Simulation summary

unsupported (001) nanosheet comprising 6 cationic layers of orthorhombic Pca21-HfO2, polar axis c, 1×2 cell, with 2 × (OH⁻ added on the positive face and H⁺ added on the negative face), doped with 1 Nb for Hf and 1 N for O per 52 Å² cell, dopants in the outermost cation layer at the polarization's negative face
functional: one-shot HSE06 on r2SCAN+rVV10 orbitals and geometries
remark: not checked against measurements
solution energy (taking up monoclinic NbON and giving off monoclinic HfO2): -0.627 eV per Nb